## cubic Sn2K2O3
r²SCAN results
electronic contribution to the dielectric constant from r2SCAN: 4.58

## monoclinic ZnNi2B (C2/m)
r2SCAN+rVV10 results
heat of formation: -0.29 eV per atom

## rhombohedral Bi8Se9 (R-3m)
r2SCAN+D4 results
bulk elastic modulus: 32 GPa

## MnTa2O6 (P42/mnm), (110) surface
r²SCAN results
ΔE_ads of undissociated H2 at the r²SCAN level: -0.23 eV

## hexagonal LuCl3 (P63/mmc)
r2SCAN+rVV10 results
D_calc: 3.80 g cm⁻³
decomposition energy (negative if stable): 116 meV/atom
atomisation energy per atom: 4.64 eV per atom
experiment: LuCl3 (C2/m): density 3.98 g/cm³ (given as specific gravity)

## Ag8Cu8Zn8Sn7OsSe32 (I-4)
HSE results
theoretical band-gap energy: 0.80 eV

## trigonal CrScTeO6 (P-31c)
r2SCAN+U, for its lowest face results
surface energy γ: 1.24 J/m²
ionisation potential (IP) of the facet: 7.15 eV

## triclinic Tc2Mo4DySe8 (P-1)
r²SCAN results
G-modulus: 42 GPa
elastic modulus (E): 107 GPa